When lanthanum-doped wurtzite AlN (16.7% of cation sites) ((0001) film, εxx = εyy = 0%, single SQS cell (Al40La8N48)) is calculated with DFT-r2SCAN (remark: the same calculation in r2SCAN+rVV10 missed its lab check), the electromechanical coupling kt² is 3.3 %.